Computed values

transition state of the gas-phase ligand exchange MoO2I2 + Al(N(CH3)2)3 → MoO2(N(CH3)2)I + Al(N(CH3)2)2I, spin multiplicity 1, reaction step 1/2 by ωB97X-D3(BJ) => scissile Mo–I bond distance 2.67 Å, Mayer bond order of the Mo–I bond broken in the reaction 1.06, scissile Al–N bond distance 1.89 Å, Mayer bond order of the Al–N bond broken in the reaction 0.71, molybdenum–nitrogen distance for the bond that the reaction forms 2.28 Å, Mo-N MBO (bond formed on reaction) 0.49
gas-phase protolysis MoHCp(CO)3 + HI → MoHI(CO)3 + CpH by ωB97X-D3(BJ) => new Mo–I bond length in the first product 2.59 Å, BO_Mayer(Mo–I) of the new bond in product 1 1.03, Hirshfeld charge q(Mo) in the first product 0.35 e, r(H–C) for the bond formed in the second product 1.11 Å, BO_Mayer(H–C) of the new bond in product 2 0.92
the gas-phase protolysis MoO2BrI + HI → MoO2I2 + HBr by ωB97X-D3(BJ) => new Mo–I bond length in the first product 2.57 Å, BO_Mayer(Mo–I) of the new bond in product 1 1.12, Hirshfeld charge q(Mo) in the first product 0.75 e, r(H–Br) for the bond formed in the second product 1.42 Å, BO_Mayer(H–Br) of the new bond in product 2 0.99